Calculated properties

Crystal & Space group & System & Method & Remark & Result \\
\hline
aluminum nitride & P6₃mc, No. 186 & lattice Al atom given an initial recoil energy, WZ, PKA coordinated by 4 N, 192 atoms, 0 K, [-0.51 0.89 -0.38 -1] recoil, 42° to a PKA→bonded neighbor vector, impact parameter b = 0.5 Å for N 4.3 Å downrange, single run, E_PKA = 51.4 eV & r2SCAN molecular dynamics & - & potential energy increase ΔU with respect to the ideal lattice after 35.64 fs 28.41 eV; potential energy increase ΔU with respect to the ideal lattice after 54.31 fs 35.15 eV; potential energy increase ΔU with respect to the ideal lattice after 81.29 fs 33.22 eV; potential energy increase ΔU with respect to the ideal lattice after 120.12 fs 31.04 eV; potential energy increase ΔU with respect to the ideal lattice after 181.94 fs 27.54 eV; potential energy increase ΔU with respect to the ideal lattice after 271.56 fs 22.97 eV \\
Si & Fd-3m & recoiling Si atom, bonded to 4 Si, 144-atom cell at 0 K, kicked along [-0.46 -1 -0.53], 60° from pointing at a bonded neighbour, on a line that passes 0.8 Å from the Si atom 4.4 Å ahead, one trajectory after a recoil of 13.1 eV & r2SCAN molecular dynamics & - & potential energy increase ΔU with respect to the ideal lattice after 3.57 fs 0.63 eV; potential energy increase ΔU with respect to the ideal lattice after 4.79 fs 1.02 eV; potential energy increase ΔU with respect to the ideal lattice after 7.28 fs 1.92 eV; potential energy increase ΔU with respect to the ideal lattice after 11.22 fs 3.11 eV; potential energy increase ΔU with respect to the ideal lattice after 16.85 fs 4.08 eV; potential energy increase ΔU with respect to the ideal lattice after 24.45 fs 5.61 eV \\
hafnia & - & lattice O atom given an initial recoil energy, monoclinic baddeleyite structure, axes a < b < c, β = 99°, bonded to 4 Hf, 192-atom cell at 0 K, kicked along [0.99 -1 -0.94], 71° from pointing at a bonded neighbour, on a line that passes 0.1 Å from the O atom 3.6 Å ahead, one trajectory after a recoil of 14.3 eV & r2SCAN molecular dynamics & may be off, as a trajectory didn't conserve energy well & potential energy increase ΔU with respect to the ideal lattice after 313.74 fs 8.90 eV; potential energy increase ΔU with respect to the ideal lattice after 467.49 fs 7.54 eV; potential energy increase ΔU with respect to the ideal lattice after 703.73 fs 7.14 eV \\
silicon carbide & P6₃mc, No. 186 & lattice Si atom given an initial recoil energy, polytype 4H, site: one of the inequivalent positions, coordination: 4 C, cell: 192 atoms at 0 K, recoil direction: [1 -0.01 -0.99 -0.23], angle to bonded-neighbor direction: 4°, impact parameter: 0.1 Å to C lying 1.9 Å ahead, recoil energy: 20.6 eV, one run & r2SCAN molecular dynamics & - & potential energy increase ΔU with respect to the ideal lattice after 37.42 fs 17.46 eV; potential energy increase ΔU with respect to the ideal lattice after 54.77 fs 17.00 eV; potential energy increase ΔU with respect to the ideal lattice after 84.02 fs 15.66 eV; potential energy increase ΔU with respect to the ideal lattice after 123 fs 15.42 eV; potential energy increase ΔU with respect to the ideal lattice after 184.74 fs 14.34 eV; potential energy increase ΔU with respect to the ideal lattice after 275.71 fs 13.54 eV \\
silicon nitride & - & lattice N atom given an initial recoil energy, β-Si₃N₄, 182-atom supercell, T = 0 K, single 24.8 eV recoil event, site not on a 3-fold axis, coordinated by 3 Si, initial velocity ≈3° from [11-20] and 60° from the vector to a bonded atom, N lying 2.5 Å along and 1.4 Å off the recoil line & r2SCAN molecular dynamics & - & potential energy increase ΔU with respect to the ideal lattice after 26.78 fs 17.02 eV; potential energy increase ΔU with respect to the ideal lattice after 39.28 fs 19.97 eV; potential energy increase ΔU with respect to the ideal lattice after 58.03 fs 16.72 eV; potential energy increase ΔU with respect to the ideal lattice after 86.48 fs 17.02 eV; potential energy increase ΔU with respect to the ideal lattice after 129.68 fs 17.37 eV; potential energy increase ΔU with respect to the ideal lattice after 197.01 fs 15.95 eV \\
aluminum oxide & - & lattice O atom given an initial recoil energy, corundum, CN = 4 (Al), 190 atoms, 0 K, one run with E_PKA = 24.8 eV, direction [-0.77 -0.23 1 0.05], 53° off a PKA-to-ligand vector, impact parameter b = 0.6 Å to O 2.5 Å ahead & r2SCAN molecular dynamics & - & potential energy increase ΔU with respect to the ideal lattice after 2.62 fs 1.84 eV; potential energy increase ΔU with respect to the ideal lattice after 3.99 fs 4.07 eV; potential energy increase ΔU with respect to the ideal lattice after 5.44 fs 7.02 eV; potential energy increase ΔU with respect to the ideal lattice after 8.83 fs 12.47 eV; potential energy increase ΔU with respect to the ideal lattice after 13.35 fs 14.07 eV; potential energy increase ΔU with respect to the ideal lattice after 19.2 fs 15.54 eV \\
ordered Si₀.₅Ge₀.₅ & F-43m, No. 216 & lattice Ge atom given an initial recoil energy, PKA bonded to 4 Si, 144-atom supercell, T = 0 K, recoil about 3° off [-1-1-1] and 3° from the direction to a bonded neighbor, impact parameter 0.1 Å with the Si atom 2.4 Å ahead, single trajectory at a PKA energy of 11.9 eV & DFT (r2SCAN) & not checked against measurements & highest potential energy of any trajectory frame, referenced to the ideal crystal 9.87 eV \\